First-principles data

r²SCAN gives an extra O atom in amorphous Ti60Ni40 (mean over cells, at the highest saddle of the easiest endless path) (remark: a learned potential made the glass) a distance from O to the nearest host atom of 1.90 Å and a coordination number of O of 4.